DFT results

We ran r2SCAN on an O atom (bonded to 2 In and 1 Ga at 1.87 to 2.15 Å) in a-InGaZnO4 cooled at a rate of 270 × 10¹² K/s (defect-free, melt-quenched sample 7) (remark: such values missed their lab check; a learned potential made the glass) and found that its ¹⁷O NMR quadrupolar coupling parameter C_Q is 5.27 MHz and its quadrupole asymmetry parameter η is 0.64. We ran r2SCAN+rVV10 on the reaction O-MoCl3(OH)* + H2O → O-MoCl2(OH)2* + HCl (co-reactant's ligand exchange; following O-H* + MoCl5 → O-MoCl4* + HCl and then O-MoCl4* + H2O → O-MoCl3(OH)* + HCl; the grafted Mo is bonded to one O of the surface) on low-cristobalite SiO2(101) with 4.9 single silanol groups per square nanometre (surface cell area 1.63 nm²) (remark: this method missed its lab check on barriers) and found that its activation energy with respect to the adsorbed reactant is 0.89 eV, its apparent activation energy (TS relative to the separated reactants) is -0.21 eV, its reverse barrier from the adsorbed products is 0.13 eV and its max(Ej − Ei) over all states i and later states j of the reaction path, including the desorbed state is 1.32 eV. When MeNH2 adsorbed on fluorinated monoclinic HfO2(-111), with 18.3 F per nm² (coverage 0.76 per nm², intact) is calculated with HSE06-D3//r2SCAN+rVV10 (remark: not checked against measurements; the surface is metastable, as it has a lower form; a bond of the surface opens), the adsorption energy (negative if bound) is -1.63 eV. When the 180-degree domain wall lying in (100) in ferroelectric Pca21 ZrO2 (unflipped tetragonal pattern, half-cell-shifted polar layers, under 0% (a) and -1.5% (b) strain orthogonal to the polar axis) is calculated with PBEsol (remark: not checked against measurements), the wall energy is 416 mJ/m² and the change in polarization across the wall, with oxygen staying in its cation tetrahedron is 114.6 μC/cm2. We ran PBE0-D3(BJ)//ωB97X-D3(BJ) on the gas-phase dissociative ionization e⁻ + Fe(CO)3(NCMe) → Fe(CO)3⁺ + MeCN + 2 e⁻ (NCMe: acetonitrile) (remark: not checked against measurements) and found that its minimum energy thermochemically required for the reaction at 0 K is 8.29 eV. When the aqueous equilibrium C6H10N3O2⁺ ⇌ C6H9N3O2 + H⁺ (ligand, in any protonation state: L-histidinate) is calculated with PBE0-D3(BJ)/SMD//B3LYP-D4 with 12 explicit outer waters (remark: the method's mean absolute error on like measurements is 1.6 log units), the acid dissociation constant (pKa) at 25 °C is 5.6. When GeCl2 adsorbed on hydroxylated α-Al2O3(0001), with 15.3 bridging OH per nm² (coverage 0.73 per nm², intact) is calculated with ωB97M-V//r2SCAN+rVV10 (remark: not checked against measurements), the adsorption energy (negative if bound) is -1.51 eV. When a single Cu adatom on Co(0001) with Zn in a quarter of its top layer is calculated with RPBE (remark: not checked against measurements; the added element's arrangement is assumed), the Ea for hopping along the fast-diffusion direction is 0.353 eV. When the gas-phase dissociative ionization e⁻ + AlMe(OSiMe3) → Al(OSiMe3) + CH3⁺ + 2 e⁻ is calculated with r2SCAN-D4//ωB97X-D3(BJ) (remark: not checked against measurements), the minimum energy thermochemically required for the reaction at 0 K is 11.65 eV. We ran HSE06 on an Al atom (bonded to 3 O at 1.72 to 1.77 Å and 1 N at 1.87 Å; bonded to the added N; 0.5 Å into the amorphous Al2O3 from the interface) at an O vacancy with added N (charge +1; 0.1 Å into the amorphous InGaZnO4 from the interface) in a stack of non-crystalline Al2O3 layer over a non-crystalline InGaZnO4 underlayer (remark: one small model of the interface; includes a wider rearrangement of the stack) and found that its ground-state IAO charge of Al is 1.30 e. When gaseous HfCl2(NH2)⁺ (singlet, cation of: amidodichlorohafnium) is calculated with ωB97X-D3(BJ), the Hirshfeld charge q(Hf) is 1.11 e, the Hirshfeld charge per Cl atom is -0.06 e and the Hirshfeld charge of the amido ligand is 0.02 e. When AlMe2Cl adsorbed on Ge(100)-(2×1), with one OH and one H on each dimer, and every OH on the same side of the row (0.78 intact molecules per nm²) is calculated with RPA@PBEsol//r2SCAN+rVV10 (remark: not checked against measurements; counts from the monomer, though the vapour can be largely dimers), the adsorption energy (negative if bound) is -1.73 eV. We ran rev-vdW-DF2 on the reaction of adsorbed cyclo[C(CC)CHCHC(CH)CHCH] with adsorbed O to adsorbed cyclo[C(C)CHCHC(CC)CHCH] and OH on Ru(0001) (remark: not checked against measurements) and found that its reaction energy at infinite separation of the adsorbed species is 0.53 eV. We ran RPBE ΔSCF on r2SCAN+rVV10 geometries on a Mo atom (bonded to 2 O and 2 Cl, and to N of the surface) of intact adsorbed MoO2Cl2 on clean, distorted cubic TaN(100) surface (adsorption density 0.65 nm⁻²) (remark: its lab check passed, but had no case like this; the thin slab distorts; the surface is metastable, as it has a lower form; the slab is probably too thin, so it may be 0.4 eV off; its calibration, in a metal, may not carry over; less sure for a transition metal in a compound) and found that its Mo 3d5/2 core-level binding energy (CLBE, Fermi-level reference, aligned to one measured peak) is 228.59 eV. When fluorine solute at the Σ3[1-10](111) symmetrical tilt grain boundary in body-centered cubic molybdenum (one solute per 0.69 nm² of boundary area) is calculated with RPBE (remark: the same calculation in r2SCAN missed its lab check), the segregation energy at the most stable site, relative to a substitutional site in bulk Mo (negative = favorable segregation) is -2.07 eV. We ran ωB97M-V//ωB97X-D3(BJ) on the gas-phase dissociation GaH2Et → GaHEt + H (remark: not checked against measurements) and found that its D_0 is 3.40 eV.